{"formula": "Si(111), with one Br on each top Si atom", "case": "etch step (*Si)3SiBr + Cl(g) → Si-Cl-Si, with the radical bridging the two atoms whose bond has parted (Cl• breaking the Si-Si back bond), 1.15 nm² cell", "xc": "HSE06-D3(BJ)//r2SCAN+rVV10 with a ωB97M-V cluster correction", "remark": "not checked against measurements; the gas has taken charge in one state, which semilocal DFT tends to put too low; without the halogen atom's spin-orbit coupling", "adsorption energy before reaction (negative if bound) [eV]": -0.23}
{"formula": "α-cristobalite SiO₂(101) slab with 4.9 single Si–OH groups per square nanometer of surface", "case": "reaction O-H* + B(NMe2)3 → O-B(NMe2)2* + HNMe2 (first ligand exchange), 1.63 nm² cell", "xc": "rev-vdW-DF2//r2SCAN+rVV10", "remark": "not checked against measurements", "adsorption energy before reaction (negative if bound) [eV]": -0.75, "reaction energy (from the separated reactants to the separated products) [eV]": -0.38, "reaction energy (from the separated reactants to the separated products, at the best site found) [eV]": -0.64, "reaction energy (from the separated reactants to the adsorbed products, before desorption) [eV]": -0.57, "desorption energy of the gaseous product [eV]": 0.20}
{"formula": "(111) surface of germanium with one H atop every top-layer Ge atom", "case": "etch step (*Ge)2GeI2 + HI(g) → (*Ge)GeI3 + *GeH (HI breaking the Ge-Ge back bond; once the site has reacted with 1 HI), 1.25 nm² cell", "xc": "rev-vdW-DF2//r2SCAN+rVV10", "remark": "not checked against measurements", "adsorption energy before reaction (negative if bound) [eV]": -0.27, "reaction energy (from the separated reactants to the product) [eV]": -0.28}